Calculated properties

- C10H12IN5O3 [P21, monoclinic]: r2SCAN+rVV10 iodine electric field gradient (V_zz) 117 ×10²¹ V/m², EFG asymmetry (I) 0.04, unsigned quadrupole coupling constant (QCC) of I 1944 MHz, highest ν_NQR(I) 583 MHz